Computed values

Formula; Space group; Method; Rigidity modulus [GPa]; Elastic modulus [GPa]
TlPa₃O₈; R3̄m, #166; r2SCAN+rVV10; 42; 110
Ni₉Sb₈; P6̄m2, #187; r²SCAN; 58; 150
CsLi₃Si₄O₁₀; C2/m, #12; r2SCAN+rVV10; 38; 96
Co₃CdN; Pm3̄m, #221; r²SCAN; 96; 247
Cs₇BaSiAs₇S₁₆; P1, #1; r2SCAN+rVV10; 10; 26
KSm₃Ni₂Cu₆Si₆As₂; P4̄m2, #115; r²SCAN; 48; 116
AgFeSe₂; Ibam, #72; r²SCAN; 13; 33
BeIn₂O₄; Pnma, #62; r²SCAN; 82; 213
CaYHf₃N₅; R3m, #160; r²SCAN; 152; 367
RbAlSi; P4/nmm, #129; r²SCAN; 15; 36
Mg12TeS11; P21/m; r²SCAN; 54; 130
Lu₂Cr₂WO₁₂; Fddd, #70; r²SCAN; 31; 82